r2SCAN meta-GGA predicts that BaB2C2 (space group I4/mcm) (no spin) has a calculated electronic band gap of 0.13 eV.

GW (G0W0 from HSE06) predicts that CsKSn2O3 (space group R32) (start: HSE06) has a calculated electronic band gap of 2.79 eV.